Q: What does HSE06 give for Cd2 La1 Y1 (space group Fm3̄m)?
A: The density of electronic states g(E) within roughly 0.2 eV on either side of the Fermi level is 0.930 states/eV per atom and the average v_F is 3.407 10⁵ m/s.

Task: estimate the SevenNet-0 (machine-learned potential) result for Au2 Ca1 Mg1 Sn1 (space group I4̄m2) (remark: without LO-TO splitting).
Answer: highest-frequency Γ mode without LO–TO splitting 206 cm^-1

Q: What does HSE12 give for Ru2 Ta1 (space group Cmmm)?
A: The V/N is 15 Å3/atom.

Q: What does WC give for Ag1 Cu2 Se4 V1 (space group P4̄2m)?
A: The theoretical min. direct gap is 0.955 eV.

Task: estimate the PBEsol result for Cd2 S3 Se1 Zn2 (space group Cmm2) (ε_[010] = +2.4%, uniaxial) (remark: doubtful).
Answer: static dielectric constant κ 10

Q: What does WC give for Al1 Co2 Ge2 (space group P3̄m1)?
A: The density of electronic states g(E) within roughly 0.2 eV on either side of the Fermi level is 0.365 states/eV per atom.

Q: What does LAK give for B1 MgTe ((111) plane strained biaxially by +4.5%, remaining dimensions unchanged)?
A: The energy relative to the unstrained structure is 36.95 meV per atom and the mean in-plane normal stress in the tension-positive convention is 4.363 GPa.

Q: What does DD-RSH-CAM give for ordered In₀.₇₅Al₀.₂₅As (space group P3m1)?
A: The theoretical min. direct gap is 0.856 eV.

Q: What does r2SCAN give for AuCuGa4 (space group P4/mmm)?
A: The density of electronic states g(E) within roughly 0.2 eV on either side of the Fermi level is 0.279 states/eV per atom, the intraband plasma frequency ω_p (isotropic average) is 7.315 eV, the ħω_p,ab is 7.614 eV, the Drude plasma energy ħω_p along the c axis is 6.676 eV, the ⟨ρλ⟩ (orientational average) is 10.85 10⁻¹⁶ Ω m² and the in-plane ρλ product is 10.23 10⁻¹⁶ Ω m².

Task: estimate the PBEsol result for C1 Sc1 Te1 Y1 (space group P6̄m2) (constrained to the YScCSe lattice).
Answer: mean nearest-neighbor separation 2.502 Å and average nearest-neighbor distance at the 6-coordinate Te site 2.873 Å

Task: estimate the r2SCAN result for I4 In2 Sr1 (space group C2/m) (-1.6% biaxial strain parallel to (010)).
Answer: theoretical min. direct gap 2.660 eV

Task: estimate the MACE-MPA-0 (machine-learned potential) result for As2 Bi2 La6 P1 Sb1 (space group C2/m).
Answer: formation energy per atom -1.3 eV atom⁻¹